GGA-PBEsol run on AsCo₄Ge₃La₂ in Amm2, with the lattice vectors of La₂Co₄Sb₃As (remark: without LO-TO splitting) finished: highest phonon wavenumber at q = 0 (without LO–TO splitting) = 235 1/cm
revTPSS run on AgLiRh₄ in Pmmm, +3.6% [010]/[001] shear strain finished: DOS within ~0.2 eV of E_F = 1.144 states/eV per atom
HSE run on CsF₅Sn₂ in I4/mmm finished: calculated smallest valence-to-conduction band gap at the same k-point = 4.016 eV
LDA run on Nb2C in P-3m1 finished: lowest q = 0 optical phonon frequency ν_opt (minus sign if imaginary) = 154.2 1/cm